First-principles data

Formula & Space group & System & Functional & Remark & Computed largest Eg near the Fermi energy [eV] & Computed energy gap between occupied and unoccupied states [eV] \\
\hline
Mg3Cd5Te8 & Pm & neutral Mg vacancy (site 3 of 3), 32-atom cell & LDA & doubtful: the moment doesn't fit the electron count, so bands are partly filled on this k-mesh & 0.733 & 0.000 \\
In₂S₅ & Cc & neutral S self-interstitial, simulation box of 28 atoms & HISS & - & 2.236 & 2.236 \\